LDA run on BiSb7S6Se6, 2D sheet (remark: doubtful: it includes the strain energy of another functional's geometry) finished: energy of mixing from Bi4S3Se3 and Sb4S3Se3 as such sheets = -2.508 meV/atom